## zinc-blende InAs (F-43m), Sb on As's site, neutral
r2SCAN results
Sb–In interatomic distance (4 closest In neighbours): 2.79 Å